LAK on r2SCAN geometries run on amorphous-phase InGaZnO4, O atom (bonded to 2 In and 1 Ga; 3.86 Å from the defect) at interstitial H (charge +1; as a hydroxyl; nearest metals In at 2.3 Å, Ga at 2.4 Å, In at 2.5 Å, Ga at 2.6 Å and Ga at 2.9 Å) (remark: such values missed their lab check; a learned potential made the glass) finished: electric quadrupole coupling constant C_Q of the O-17 nucleus = 4.63 MHz